cubic Cs2TlAlF6 [#225] by r2SCAN -> energy separation ΔE to the next valence band 0.99 eV
trigonal CaAlSnH [#156] by r2SCAN -> energy separation ΔE to the next valence band 0.00 eV